α-SiO2 (cristobalite) (101) functionalized with 4.9 OCH3 groups per nm², etch step (*O)3Si(OCH3) + H2O(g) → (*O)2Si(OCH3)(OH) + *OH (H2O breaking the Si-O back bond), 1.63 nm² cell by HSE06-D3(BJ)//r2SCAN+rVV10 with a CCSD(T) cluster correction (remark: not checked against measurements) -> adsorption energy before reaction (negative if bound) -0.37 eV, reaction energy (from the separated reactants to the product) 0.38 eV